Computed values

Q: What does DFT (PBEsol) give for the (010) surface of orthorhombic Sb2Te3 (antimony telluride) (Immm) (12.5 Å slab)?
A: The surface energy γ is 0.24 J/m².

Task: estimate the DFT (PBEsol) result for the monoclinic Ga2Al2P3Cl3 (100) surface (C2) (20.5 Å slab).
Answer: surface energy γ 0.49 J/m²

Q: What does DFT (PBEsol) give for the wurtzite-derived magnesium germanium nitride (010) surface (16.6 Å slab)?
A: The surface energy γ is 1.81 J/m².

Task: estimate the DFT (PBE) result for the (11-20) surface of trigonal Mo2C (dimolybdenum carbide) (P-3m1) (7.7 Å slab).
Answer: surface energy γ 3.01 J/m²